First-principles data

Within HSE, Ag3F4 (No. 139) is found to have a sizes of the largest moments within atomic spheres (Ag) of 0.26 μB and a sizes of the largest moments within atomic spheres (F) of 0.14 μB.